First-principles data

Q: What does r²SCAN + T-matrix and Boltzmann transport give for Cr on Si's site in 3C-SiC (space group F-43m) (charge +2, no free-carrier scattering, 1e20 defects/cm³) (remark: this method missed its lab check on dopants that give free carriers; the defect's scattering is probably a little low; may not be converged in the phonon mesh)?
A: The lattice thermal conductivity (T = 300 K, boundary mean free path Λ_b = 20 nm) is 29.7 W/(m·K), the lattice thermal conductivity (T = 300 K, boundary mean free path Λ_b = 100 nm) is 66.6 W/(m·K) and the lattice thermal conductivity (T = 300 K, boundary mean free path Λ_b = 1000 nm) is 130 W/(m·K).

Q: What does r²SCAN + T-matrix and Boltzmann transport give for H incorporated on the O sublattice in ZnInGaO₄ (space group R3m, rhombohedral) (ordered model, O site with 1 Ga and 3 Zn neighbors, q = +1, defect density 1e20 cm⁻³, without phonon-carrier scattering, isotropic average) (remark: this method missed its lab check on dopants that give free carriers; the defect's scattering is probably a little low; the real, disordered material conducts heat much less well)?
A: The lattice thermal conductivity at 300 K with defect scattering from force-constant changes only is 20.3 W/(m·K).

Task: estimate the r²SCAN + T-matrix and Boltzmann transport result for Rh on Al's site in alpha-Al2O3 (space group R-3c) (neutral, 1e20 defects/cm³) (remark: this method missed its lab check).
Answer: κ_L (⊥ c, 300 K) 31.1 W/(m·K) and lattice contribution to the thermal conductivity in the c direction at 300 K 31.9 W/(m·K)

Task: estimate the r²SCAN + T-matrix and Boltzmann transport result for As incorporated on the B sublattice in cubic BN (q = +2, defect density 1×10²⁰ cm⁻³, without phonon-carrier scattering) (remark: this method missed its lab check on dopants that give free carriers; the defect's scattering is probably a little low).
Answer: lattice thermal conductivity at 300 K with defect scattering from force-constant changes only 634 W/(m·K)

Q: What does r²SCAN + T-matrix and Boltzmann transport give for interstitial F in zinc-blende GaAs (q = -1, defect density 1×10²⁰ cm⁻³, without phonon-carrier scattering) (remark: this method missed its lab check on dopants that give free carriers; the defect's scattering is probably a little low)?
A: The phonon thermal conductivity at 300 K including only the defect's force-constant perturbation and not its mass is 24.3 W/(m·K).

Task: estimate the HSE06 (partly with r²SCAN force constants) + T-matrix and Boltzmann transport result for interstitial Li in diamond (C) (charge state +1, free-carrier scattering neglected) (remark: the same calculation in r2SCAN missed its lab check on dopants that give free carriers; from a small supercell, whose images affect the defect strongly).
Answer: lattice contribution to the thermal conductivity at 300 K with 1 × 10¹⁷ defects per cm³ 2610 W/(m·K), lattice thermal conductivity at 300 K for a defect concentration of 1 × 10¹⁸ cm⁻³ 2580 W/(m·K), κ_L at 300 K with 1 × 10¹⁹ defects/cm³ 2320 W/(m·K), phononic thermal conductivity at 300 K with 1 × 10²⁰ defects per cubic centimeter 1520 W/(m·K) and κ_L at 300 K with 1 × 10²¹ defects/cm³ 778 W/(m·K)

Q: What does HSE06 (partly with r²SCAN force constants) + T-matrix and Boltzmann transport give for Hf on Mg's site in MgO (space group Fm-3m) (charge +2, no free-carrier scattering, 1e20 defects/cm³) (remark: the same calculation in r2SCAN missed its lab check on dopants that give free carriers; the defect's scattering is probably a little low)?
A: The lattice thermal conductivity (T = 300 K, boundary mean free path Λ_b = 20 nm) is 15.6 W/(m·K), the lattice thermal conductivity (T = 300 K, boundary mean free path Λ_b = 100 nm) is 23.0 W/(m·K) and the lattice thermal conductivity (T = 300 K, boundary mean free path Λ_b = 1000 nm) is 29.2 W/(m·K).

Q: What does PBEsol (partly with r²SCAN force constants) + T-matrix and Boltzmann transport give for S on N's site in wurtzite AlN (space group P63mc) (charge +1, no free-carrier scattering, 1e20 defects/cm³, averaged over directions) (remark: the same calculation in r2SCAN missed its lab check on dopants that give free carriers; the defect's scattering is probably a little low)?
A: The lattice thermal conductivity at 300 K with defect scattering from force-constant changes only is 199 W/(m·K).

Task: estimate the HSE06 (partly with r²SCAN force constants) + T-matrix and Boltzmann transport result for Gd on In's site in zinc-blende InP (space group F-43m) (neutral) (remark: the same calculation in r2SCAN missed its lab check).
Answer: lattice contribution to the thermal conductivity at 300 K with 1 × 10¹⁷ defects per cm³ 71.0 W/(m·K), lattice thermal conductivity at 300 K for a defect concentration of 1 × 10¹⁸ cm⁻³ 65.8 W/(m·K), κ_L at 300 K with 1 × 10¹⁹ defects/cm³ 47.5 W/(m·K), phononic thermal conductivity at 300 K with 1 × 10²⁰ defects per cubic centimeter 26.8 W/(m·K) and κ_L at 300 K with 1 × 10²¹ defects/cm³ 11.9 W/(m·K)

Task: estimate the HSE06 (partly with r²SCAN force constants) + T-matrix and Boltzmann transport result for Hf incorporated on the In sublattice in bixbyite In₂O₃ (space group Ia3̄, cubic) (C2 site of the In sublattice, net charge +1, 1x10^20 defects per cm^3, ignoring scattering by free electrons and holes) (remark: the same calculation in r2SCAN missed its lab check on dopants that give free carriers).
Answer: lattice thermal conductivity at 300 K with defect scattering from the mass difference only 12.3 W/(m·K)

Task: estimate the r²SCAN + T-matrix and Boltzmann transport result for C incorporated on the Sn sublattice in rutile SnO₂ (direction-averaged, neutral vacancy-interstitial-type complex with carbon off-center, concentration 1x10^20 cm^-3) (remark: this method missed its lab check).
Answer: lattice thermal conductivity (T = 300 K, boundary mean free path Λ_b = 20 nm) 8.24 W/(m·K), lattice thermal conductivity (T = 300 K, boundary mean free path Λ_b = 100 nm) 12.6 W/(m·K) and lattice thermal conductivity (T = 300 K, boundary mean free path Λ_b = 1000 nm) 17.9 W/(m·K)

Q: What does r²SCAN + T-matrix and Boltzmann transport give for Nb on Zn's site in wurtzite ZnO (space group P63mc) (charge +3, no free-carrier scattering, 1e20 defects/cm³, averaged over directions) (remark: this method missed its lab check on dopants that give free carriers; the defect's scattering is probably a little low; the change in the bonds probably reaches beyond the atoms calculated)?
A: The lattice thermal conductivity (T = 300 K, boundary mean free path Λ_b = 20 nm) is 7.63 W/(m·K), the lattice thermal conductivity (T = 300 K, boundary mean free path Λ_b = 100 nm) is 12.1 W/(m·K) and the lattice thermal conductivity (T = 300 K, boundary mean free path Λ_b = 1000 nm) is 17.5 W/(m·K).

Task: estimate the HSE06 (partly with r²SCAN force constants) + T-matrix and Boltzmann transport result for S incorporated on the P sublattice in zinc-blende AlP (charge state +1, free-carrier scattering neglected) (remark: the same calculation in r2SCAN missed its lab check on dopants that give free carriers; the defect's scattering is probably a little low).
Answer: lattice contribution to the thermal conductivity at 300 K with 1 × 10¹⁷ defects per cm³ 105 W/(m·K), lattice thermal conductivity at 300 K for a defect concentration of 1 × 10¹⁸ cm⁻³ 105 W/(m·K), κ_L at 300 K with 1 × 10¹⁹ defects/cm³ 104 W/(m·K), phononic thermal conductivity at 300 K with 1 × 10²⁰ defects per cubic centimeter 97.5 W/(m·K) and κ_L at 300 K with 1 × 10²¹ defects/cm³ 68.8 W/(m·K)

Task: estimate the r²SCAN + T-matrix and Boltzmann transport result for Hg incorporated on the Ga sublattice in wurtzite GaN (q = -1, defect density 1×10²⁰ cm⁻³, without phonon-carrier scattering, orientational average) (remark: this method missed its lab check on dopants that give free carriers; the defect's scattering is probably a little low).
Answer: lattice thermal conductivity (T = 300 K, boundary mean free path Λ_b = 20 nm) 16.7 W/(m·K), lattice thermal conductivity (T = 300 K, boundary mean free path Λ_b = 100 nm) 36.3 W/(m·K) and lattice thermal conductivity (T = 300 K, boundary mean free path Λ_b = 1000 nm) 60.0 W/(m·K)

Q: What does PBEsol (partly with r²SCAN force constants) + T-matrix and Boltzmann transport give for interstitial O in β-Si₃N₄ (q = -2, defect density 1×10²⁰ cm⁻³, without phonon-carrier scattering, orientational average) (remark: the same calculation in r2SCAN missed its lab check on dopants that give free carriers; the defect's scattering is probably a little low; this method makes the pure crystal's conductivity far too high)?
A: The lattice thermal conductivity (T = 300 K, boundary mean free path Λ_b = 20 nm) is 16.9 W/(m·K), the lattice thermal conductivity (T = 300 K, boundary mean free path Λ_b = 100 nm) is 33.2 W/(m·K) and the lattice thermal conductivity (T = 300 K, boundary mean free path Λ_b = 1000 nm) is 61.1 W/(m·K).

Task: estimate the PBEsol (partly with r²SCAN force constants) + T-matrix and Boltzmann transport result for interstitial Na in zinc-blende GeSi (modeled as ordered, charge state q = +1, no phonon scattering by electrons or holes) (remark: the same calculation in r2SCAN missed its lab check on dopants that give free carriers; the real, disordered material conducts heat much less well).
Answer: lattice contribution to the thermal conductivity at 300 K with 1 × 10¹⁷ defects per cm³ 109 W/(m·K), lattice thermal conductivity at 300 K for a defect concentration of 1 × 10¹⁸ cm⁻³ 108 W/(m·K), κ_L at 300 K with 1 × 10¹⁹ defects/cm³ 102 W/(m·K), phononic thermal conductivity at 300 K with 1 × 10²⁰ defects per cubic centimeter 74.3 W/(m·K) and κ_L at 300 K with 1 × 10²¹ defects/cm³ 35.7 W/(m·K)